Task: estimate the r2SCAN+rVV10 result for an Al$_{3}$BC$_{3}$(0001) slab (space group P6$_{3}$/mmc, no. 194) (remark: may be polar).
Answer: surface energy σ 2.3 J/m2

Task: estimate the r2SCAN+rVV10 result for a P$_{4}$Se$_{4}$(041) slab (space group P2$_{1}$/c, no. 14).
Answer: surface energy σ 0.2 J/m2

Task: estimate the r²SCAN result for a B$_{7}$CuF$_{32}$Ga$_{8}$(10$\bar{2}$) slab (space group P1, no. 1) (remark: perhaps lowered by a distortion).
Answer: surface energy σ 0.1 J/m2

Task: estimate the GGA-PBEsol result for the (100) surface of Zr3P (space group P42/n).
Answer: surface energy σ 2.1 J/m2